According to MS2, tetragonal Ta4GaSi (I422) (lattice parameters set to Zr4GaSi values) has an electronic DOS in a window of about ±0.2 eV centered on the Fermi energy of 0.652 states/eV per atom.
According to r2SCAN+SOC, rhombohedral In3AlSb2As2 (R3m) has a theoretical E_gap of 0.00 eV.
At the PBEsol+DMFT level, tetragonal Lu3Ni2O6 (I4/mmm) (lattice parameters set to La3Ni2O6 values) shows a max. long-lived d moment (PM state) of 0.495 Bohr magnetons, a largest equal-time local magnetic moment of any d shell of 1.096 Bohr magnetons and a ratio of the quasiparticle effective mass to the band mass of 2.642.
At the SCAN+rVV10 level, hexagonal PbSTe (P6_3mc) shows a theoretical E_gap of 0.00 eV.
At the hybrid DFT (HSE06) level, orthorhombic Mg3CdO4 (Pmmm) shows a theoretical E_gap of 3.29 eV.
According to DFT (r2SCAN), cubic V2WMo (Fm-3m) has an a of 6.122 angstrom, a crystallographic density Dx of 11.05 g/cc, a mean nearest-neighbour distance of 2.651 angstrom, a min. W–1NN distance of 2.651 angstrom and a maximum distance from W to its first-shell neighbors of 2.651 angstrom.
At the PET-OMat-S (machine-learned potential) level, ScNiCuZn (F-43m) shows a heat of formation of -0.32 eV per atom.
According to DFT (PBEsol), orthorhombic NbRuRhCu (Pmmm) (lattice parameters set to NbRuNiCu values) has a room-temperature resistivity of 22.3 μΩ cm.
According to hybrid DFT (HSE06), orthorhombic MoNi3 (Pmmn) has an electronic DOS in a window of about ±0.2 eV centered on the Fermi energy of 0.458 states/eV per atom.
According to hybrid DFT (HSE06), L11 PtCu (R-3m) has an average volume per atom of 13.7 Å³ per atom.
According to DFT (PBEsol), trigonal Al3BN2Sb2 (P3m1) has a wavenumber of the lowest-lying optical phonon at the Brillouin zone centre (negative if imaginary) of 22.75 cm^-1.
At the DFT (PBEsol) level, cubic NaTaF6 (Fm-3m) shows a wavenumber of the lowest-lying optical phonon at the Brillouin zone centre (negative if imaginary) of 21.51 cm^-1, a mean electronic dielectric constant ε∞ of 1.850, a zero-frequency electronic refractive index (directional average) of 1.360 and a birefringence n∥ − n⊥ relative to the optic axis of 0.000.